Computed values

Et2Zn on a clean Rh(111) surface, coverage 1.01 per nm², reacted: split into ZnC2H5 (on Rh) and C2H5 (on Rh), 1 Zn-C bond opened
functional: rev-vdW-DF2
closest bonding distance of adsorbate C to surface Rh: 2.12 Å